Formula & Symmetry & Case & Functional & Computed band gap [eV] \\
\hline
Al$_4$Sb$_3$As & Amm2, No. 38 & biaxially strained by +1.6% in the (001) plane & GLLB-SC & 1.0 \\